According to r²SCAN, SrNi2As2 (I4/mmm) has a vibrational free energy F_vib at T = 50 K of 26 meV per atom, a vibrational free energy F_vib at T = 100 K of 21 meV per atom, a vibrational free energy F_vib at T = 200 K of -2 meV per atom, a vibrational free energy F_vib at T = 298 K of -36 meV per atom, a vibrational free energy F_vib at T = 600 K of -184 meV per atom and a vibrational free energy F_vib at T = 1000 K of -439 meV per atom.